Simulation summary

When coherently strained Os on Mo(110) (1 ML film) is calculated with r²SCAN+rVV10, the vacuum level relative to the Fermi level is 4.79 eV, the shortest distance between the first layer and substrate Mo atoms is 2.61 Å, the atoms-in-molecules (AIM) charge per atom of the first layer is -0.40 e, the unsigned Hirshfeld spin moment per atom in the outermost layer is 0.00 μ_B and the E<sub>d</sub> − E<sub>F</sub> of the surface layer is -1.39 eV. We ran rev-vdW-DF2 on Mo(110) slab with a CHC adsorbate layer (slab cell with a surface area of 1.12 nm²) and found that its surface work function at 6.2 adsorbates/nm² is 4.28 eV, its average Bader charge per adsorbate at a coverage of 6.2 nm⁻² is -1.21 e, its surface work function at 7.1 adsorbates/nm² is 4.19 eV and its average Bader charge per adsorbate at a coverage of 7.1 nm⁻² is -1.19 e. When an adlayer of CO on N-terminated ε-TaN(10-11) (1.12 nm² cell) is calculated with rev-vdW-DF2 (remark: the surface itself rearranges; at best metastable in rev-vdW-DF2; a forced packing, past saturation), the surface work function at 15.2 adsorbates/nm² is 6.17 eV and the average Bader charge per adsorbate at a coverage of 15.2 nm⁻² is -0.25 e. We ran r2SCAN on a self-supporting film (orientation (100), thickness 0.64 nm) of cubic TiN (Fm-3m) (slab of 3 atomic layers, ordered Cl adlayer (5.6 atoms/nm²) on the top surface) (remark: this method missed its lab check on elements' work functions) and found that its WF (avg. of top and bottom faces) is 4.23 eV. When Ir(111) with an adlayer of C atoms (slab cell with a surface area of 1.03 nm²) is calculated with rev-vdW-DF2 (remark: a forced packing, past saturation), the surface work function at 15.5 adsorbates/nm² is 6.44 eV and the average Bader charge per adsorbate at a coverage of 15.5 nm⁻² is -0.27 e. We ran r²SCAN+rVV10 on coherently strained W on Rh(100) (1 ML film) and found that its vacuum level relative to the Fermi level is 5.28 eV, its shortest distance between the first layer and substrate Rh atoms is 2.69 Å, its atoms-in-molecules (AIM) charge per atom of the first layer is 0.34 e, its unsigned Hirshfeld spin moment per atom in the outermost layer is 0.00 μ_B and its E<sub>d</sub> − E<sub>F</sub> of the surface layer is -0.14 eV. We ran rev-vdW-DF2//r²SCAN+rVV10 on bare Ru(0001) following oxygen adsorption, 11.9 × 10¹⁴ cm⁻² O added (0.76 nm² slab cell) (remark: r2SCAN+rVV10 missed its lab check on level shifts) and found that its vacuum level relative to the Fermi level is 6.38 eV and its work function change upon surface modification is 1.14 eV. When a free-standing 1.49 nm diameter [111] nanowire of NiAl (Pm-3m) (74 atoms per repeat, as Al37Ni37) is calculated with PBEsol on rescaled r²SCAN geometries (remark: this method missed its lab check on elements' work functions), the workfunction ϕ is 4.75 eV. When the NH<sub>2</sub>-covered Si-terminated TiSi(210) surface (cell axes b < c < a) (slab cell with a surface area of 0.97 nm²) is calculated with rev-vdW-DF2, the surface work function at 1.0 adsorbates/nm² is 4.05 eV, the average Bader charge per adsorbate at a coverage of 1.0 nm⁻² is -0.71 e, the surface work function at 4.1 adsorbates/nm² is 2.93 eV, the average Bader charge per adsorbate at a coverage of 4.1 nm⁻² is -0.75 e, the surface work function at 6.2 adsorbates/nm² is 2.75 eV and the average Bader charge per adsorbate at a coverage of 6.2 nm⁻² is -0.71 e. When Cu(111) slab with a NH<sub>2</sub> adsorbate layer (slab cell with a surface area of 0.9 nm²) is calculated with rev-vdW-DF2 (remark: a forced packing, past saturation), the surface work function at 14.4 adsorbates/nm² is 4.28 eV and the average Bader charge per adsorbate at a coverage of 14.4 nm⁻² is -0.38 e. When the SiH adlayer on the Si-terminated Mo<sub>5</sub>Si<sub>3</sub>(110) surface (slab cell with a surface area of 1.01 nm²) is calculated with rev-vdW-DF2 (remark: lies above a mixture of thinner and denser layers in rev-vdW-DF2), the surface work function at 4.0 adsorbates/nm² is 4.67 eV and the average Bader charge per adsorbate at a coverage of 4.0 nm⁻² is -0.03 e. When Rh(211) with an adlayer of H atoms (slab cell with a surface area of 1.07 nm²) is calculated with rev-vdW-DF2, the surface work function at 11.2 adsorbates/nm² is 5.63 eV, the average Bader charge per adsorbate at a coverage of 11.2 nm⁻² is -0.14 e, the surface work function at 13.1 adsorbates/nm² is 5.68 eV, the average Bader charge per adsorbate at a coverage of 13.1 nm⁻² is -0.13 e, the surface work function at 16.9 adsorbates/nm² is 5.61 eV and the average Bader charge per adsorbate at a coverage of 16.9 nm⁻² is -0.12 e. When one Cd atom on defect-free freestanding single-layer 1H-TaS<sub>2</sub> (landing site, 48 atoms in the sheet supercell) is calculated with rev-vdW-DF2, the WF, atom side is 5.53 eV. When the CHC* adlayer on C49-TiSi<sub>2</sub>(021) (Si termination, a < c < b) (slab cell with a surface area of 1.36 nm²) is calculated with rev-vdW-DF2 (remark: the surface itself rearranges), the surface work function at 15.5 adsorbates/nm² is 3.31 eV and the average Bader charge per adsorbate at a coverage of 15.5 nm⁻² is -1.63 e. When W(110) slab with an OH adsorbate layer (slab cell with a surface area of 1.14 nm²) is calculated with rev-vdW-DF2, the surface work function at 7.0 adsorbates/nm² is 4.01 eV, the average Bader charge per adsorbate at a coverage of 7.0 nm⁻² is -0.62 e, the surface work function at 8.8 adsorbates/nm² is 3.83 eV, the average Bader charge per adsorbate at a coverage of 8.8 nm⁻² is -0.61 e, the surface work function at 10.5 adsorbates/nm² is 3.68 eV and the average Bader charge per adsorbate at a coverage of 10.5 nm⁻² is -0.61 e. When a self-supporting film (orientation (110), thickness 0.68 nm) of tetragonal MoSi<sub>2</sub> (I4/mmm) (slab of 3 atomic layers, ordered N adlayer (5.6 atoms/nm²) on the top surface) is calculated with PBEsol on rescaled r²SCAN geometries (remark: this method missed its lab check on elements' work functions), the WF (avg. of top and bottom faces) is 4.69 eV. We ran r²SCAN+rVV10 on coherently strained Ag on Rh(110) (2-layer film) (remark: the slab's magnetism may be an artefact) and found that its vacuum level relative to the Fermi level is 4.17 eV, its shortest distance between the first layer and substrate Rh atoms is 2.80 Å, its atoms-in-molecules (AIM) charge per atom of the first layer is 0.02 e, its unsigned Hirshfeld spin moment per atom in the outermost layer is 0.00 μ_B and its E<sub>d</sub> − E<sub>F</sub> of the surface layer is -4.31 eV. When an adlayer of dmbd on Ru/Si-terminated CsCl-type RuSi(110) (0.97 nm² cell, dmbd: 2,3-dimethylbutadiene) is calculated with rev-vdW-DF2 (remark: a forced packing, past saturation), the surface work function at 4.1 adsorbates/nm² is 3.93 eV and the average Bader charge per adsorbate at a coverage of 4.1 nm⁻² is -0.37 e. When an adlayer of atomic Ni on Ni-terminated δ-Ni2Si(100) (axes b < a < c) (slab cell with a surface area of 1.05 nm²) is calculated with rev-vdW-DF2 (remark: lies above a mixture of thinner and denser layers in rev-vdW-DF2), the surface work function at 17.2 adsorbates/nm² is 5.08 eV and the average Bader charge per adsorbate at a coverage of 17.2 nm⁻² is -0.10 e. We ran r2SCAN on a self-supporting film (orientation (111), thickness 0.54 nm) of cubic RhSi (P2<sub>1</sub>3) (8-atomic-layer slab, asymmetrically terminated, top ending in Rh and truncated 0.81 Å above the next Si layer) (remark: this method missed its lab check on elements' work functions) and found that its WF (avg. of top and bottom faces) is 4.86 eV. When bare Al(110) following chlorine adsorption, 2.2 × 10¹⁴ cm⁻² Cl added (0.90 nm² slab cell) is calculated with rev-vdW-DF2//r²SCAN+rVV10 (remark: r2SCAN+rVV10 missed its lab check on level shifts), the vacuum level relative to the Fermi level is 5.18 eV and the work function change upon surface modification is 0.92 eV. We ran r2SCAN on a self-supporting film (orientation (100), thickness 1.04 nm) of cubic RuAl (Pm-3m) (7-layer slab, Al-terminated on both sides) (remark: this method missed its lab check on elements' work functions) and found that its workfunction ϕ is 3.20 eV. When pseudomorphic Os on Ni(100) (2 monolayers) is calculated with r²SCAN+rVV10, the vacuum level relative to the Fermi level is 5.50 eV, the shortest distance between the first layer and substrate Ni atoms is 2.58 Å, the atoms-in-molecules (AIM) charge per atom of the first layer is 0.02 e, the unsigned Hirshfeld spin moment per atom in the outermost layer is 0.05 μ_B and the E<sub>d</sub> − E<sub>F</sub> of the surface layer is -2.16 eV. We ran rev-vdW-DF2 on an adlayer of NiCp on Ni/Si-terminated NiSi(111) (slab cell with a surface area of 1.54 nm²) and found that its surface work function at 2.6 adsorbates/nm² is 4.06 eV, its average Bader charge per adsorbate at a coverage of 2.6 nm⁻² is -0.33 e, its surface work function at 3.2 adsorbates/nm² is 3.91 eV, its average Bader charge per adsorbate at a coverage of 3.2 nm⁻² is -0.42 e, its surface work function at 3.9 adsorbates/nm² is 3.85 eV and its average Bader charge per adsorbate at a coverage of 3.9 nm⁻² is -0.42 e. We ran r²SCAN+rVV10 on molybdenum adatom on freestanding polycrystalline-type graphene with a 21.8° tilt grain boundary of pentagon-heptagon (5-7) dislocations (landing site, 96 atoms in the sheet supercell) and found that its WF, atom side is 4.07 eV. When one Na atom on free-standing pristine monolayer 1T-TiS2 (where it lands, in a periodic sheet of 48 atoms) is calculated with r²SCAN+rVV10, the WF, atom side is 4.68 eV. We ran r²SCAN+rVV10 on coherently strained Fe on Pd(110) (3-layer film) (remark: the slab's magnetism may be an artefact) and found that its vacuum level relative to the Fermi level is 4.07 eV, its shortest distance between the first layer and substrate Pd atoms is 2.58 Å, its atoms-in-molecules (AIM) charge per atom of the first layer is 0.42 e, its unsigned Hirshfeld spin moment per atom in the outermost layer is 3.18 μ_B and its E<sub>d</sub> − E<sub>F</sub> of the surface layer is -1.36 eV. When pseudomorphic V on Re(0001) (2 monolayers) is calculated with r²SCAN+rVV10, the vacuum level relative to the Fermi level is 4.24 eV, the shortest distance between the first layer and substrate Re atoms is 2.56 Å, the atoms-in-molecules (AIM) charge per atom of the first layer is 0.45 e, the unsigned Hirshfeld spin moment per atom in the outermost layer is 1.31 μ_B and the E<sub>d</sub> − E<sub>F</sub> of the surface layer is 0.68 eV. When coherently strained V on Ru(0001) (1 ML film) is calculated with r²SCAN+rVV10, the vacuum level relative to the Fermi level is 4.42 eV, the shortest distance between the first layer and substrate Ru atoms is 2.56 Å, the atoms-in-molecules (AIM) charge per atom of the first layer is 0.40 e, the unsigned Hirshfeld spin moment per atom in the outermost layer is 1.81 μ_B and the E<sub>d</sub> − E<sub>F</sub> of the surface layer is 0.47 eV. When single Cr atom on freestanding 1H-NbS<sub>2</sub> monolayer with an S divacancy formed by removing the top and bottom S atoms of one column (landing site, 46 atoms in the sheet supercell) is calculated with rev-vdW-DF2, the WF, atom side is 5.73 eV. We ran PBEsol on rescaled r²SCAN geometries on a suspended 0.85 nm diameter [100]-oriented nanowire of cubic CoSi<sub>2</sub> (Fm-3m) (24-atom Co<sub>8</sub>Si<sub>16</sub> repeat unit) (remark: this method missed its lab check on elements' work functions) and found that its workfunction ϕ is 4.70 eV. We ran RPBE on rescaled r²SCAN geometries on a suspended 0.8 nm diameter [100]-oriented nanowire of cubic Al<sub>3</sub>Sc (Pm-3m) (12-atom Al<sub>9</sub>Sc<sub>3</sub> repeat unit) (remark: this method missed its lab check on elements' work functions) and found that its workfunction ϕ is 3.70 eV.